low-density amorphous InGaZnO4 (5.24 g/cm³), O atom (bonded to 1 In, 1 Ga and 1 Zn; 3.55 Å from the defect) at an O vacancy (charge 0; the missing O was bonded to 1 In, 1 Ga and 1 Zn; nearest metals Ga at 1.5 Å, Zn at 1.7 Å, In at 2.3 Å, Zn at 3.0 Å and Zn at 3.2 Å) / LAK on r2SCAN geometries (remark: such values missed their lab check; a learned potential made the glass; the structure isn't a minimum in HSE06) / quadrupole coupling C_Q of ¹⁷O: -3.48 MHz